Calculated properties

Cs₃NbSe₄ in No. 217 was studied in HSE, where its formation energy from the elements equals -1.25 eV atom⁻¹.
Within r²SCAN+rVV10, K₂Mg₂(CO₃)₃ in No. 155 is found to have a formation energy from the elements of -2.12 eV atom⁻¹.
Within r²SCAN, Cs₄Na₂Tl₂Pb₇ in No. 1 is found to have a formation energy from the elements of -0.30 eV atom⁻¹.
MnPdF₆ in No. 148 was studied in GGA-PBE, where its formation energy from the elements equals -1.89 eV atom⁻¹.
Within r²SCAN+rVV10, ReO₂Cl₂ in No. 139 is found to have a formation energy from the elements of -1.35 eV atom⁻¹.
Within r²SCAN+U, Li2AlMoO4 in Cmc21 is found to have a formation energy from the elements of -2.49 eV atom⁻¹.
Cs2CeI4Br2 in I4/mmm was studied in r²SCAN+rVV10, where its formation energy from the elements equals -1.71 eV atom⁻¹.
Rb₃Mn₄F₁₂ in No. 47 was studied in r²SCAN, where its formation energy from the elements equals -2.98 eV atom⁻¹.
When ZrCl3 (phase not stated) is measured, the formation enthalpy is -171 kcal/mol (298 K). zirconium trichloride (ZrCl₃) in No. 52 was studied in r²SCAN+rVV10, where its formation energy from the elements equals -2.08 eV atom⁻¹.
Within r²SCAN, CsPd₃Pb₅ in No. 191 is found to have a formation energy from the elements of -0.25 eV atom⁻¹.
ErIr2Si2 in I4/mmm was studied in r²SCAN, where its formation energy from the elements equals -1.17 eV atom⁻¹.
WICl in No. 1 (NSP calculation) was studied in r²SCAN+rVV10, where its formation energy from the elements equals -0.56 eV atom⁻¹.
KCoO2 in P41212 was studied in r²SCAN+U, where its formation energy from the elements equals -1.39 eV atom⁻¹.
Within HSE, BaAg₂GeS₄ in No. 121 is found to have a formation energy from the elements of -0.91 eV atom⁻¹.
CsPb₃ in No. 225 was studied in r²SCAN, where its formation energy from the elements equals -0.18 eV atom⁻¹.
RbFeS₂ in No. 15 was studied in r²SCAN+rVV10, where its formation energy from the elements equals -1.05 eV atom⁻¹.
Experiment gives NaBF4 (Cmcm) a formation enthalpy of -1774 kJ/mol (single crystal, 298 K). NaBF4 in I-4 was studied in r²SCAN, where its formation energy from the elements equals -3.11 eV atom⁻¹.
Mg₂OsIr₃ in No. 194 (NSP calculation) was studied in r²SCAN, where its formation energy from the elements equals -0.23 eV atom⁻¹.
Within HSE, Rb₂ThF₆ in No. 189 is found to have a formation energy from the elements of -3.73 eV atom⁻¹.
Within r²SCAN, SrPt3Ge2 in P6/mmm is found to have a formation energy from the elements of -0.71 eV atom⁻¹.
LiNiVF₆ in No. 102 was studied in r²SCAN+U, where its formation energy from the elements equals -2.92 eV atom⁻¹.
Within GGA-PBE, Ti2B2N in R-3m is found to have a formation energy from the elements of -1.26 eV atom⁻¹.
RbAgP in No. 194 was studied in r²SCAN+rVV10, where its formation energy from the elements equals -0.17 eV atom⁻¹.
Within r²SCAN, RbSiF₅ in No. 33 is found to have a formation energy from the elements of -3.40 eV atom⁻¹.